First-principles data

formula  space group  case  theory  calculated band gap [eV]
monoclinic NaGaSTe  Cc  -  hybrid DFT (HSE06)  2.9
monoclinic BaCaN4  C2  -2% biaxial strain in the (001) plane  hybrid DFT (HSE06)  0.0
orthorhombic Cd2Hg2ZnSe5  Imm2  -  hybrid DFT (HSE06)  0.8
monoclinic PbGe2Br6  C2/m  -  hybrid DFT (HSE06)  3.0